{"formula": "GeSnC", "sg": "F222", "xc": "PET-OMat-S (machine-learned potential)", "E − E(I41md ordering) [meV/atom]": 1.893}